magnesia, Zn-on-Mg substitution, charge +1, spin 1/2, about D2h symmetry, nucleus: Mg with 6 O at 2.06 to 2.23 Å, 2.23 Å from the atom with the most spin, mean of 2 alike; DD-PBE0 on HSE06 geometries; ²⁵Mg NQCC: 5.40 MHz; ∫(ρ↑ − ρ↓) dV over the atom's Voronoi cell: 0.003 electrons
beta-carborundum, Mg-on-Si substitution, 3C polytype, charge +1, spin 3/2, about Td symmetry, nucleus: Mg with 4 C at 2.13 Å, part of the defect, 2.13 Å from the atom with the most spin; r2SCAN on HSE06 geometries; ²⁵Mg NQCC: 0.00 MHz; ∫(ρ↑ − ρ↓) dV over the atom's Voronoi cell: 0.147 electrons
baddeleyite-type hafnium dioxide, complex of a Mg-on-Hf substitution and a W-on-Hf substitution, charge -2, spin 1, about C1 symmetry, nucleus: Mg with 6 O at 2.03 to 2.25 Å, part of the defect, 3.16 Å from the atom with the most spin; DD-PBE0 on HSE06 geometries; ²⁵Mg NQCC: 3.69 MHz; ∫(ρ↑ − ρ↓) dV over the atom's Voronoi cell: 0.002 electrons